Computed values

r2SCAN+rVV10 predicts that individual Ru atom on a free-standing 1H-MoTe2 monolayer in which O occupies one Te site of the upper Te plane (in its most strongly bound position) has a shortest Ru–Te interatomic distance of 2.58 Å.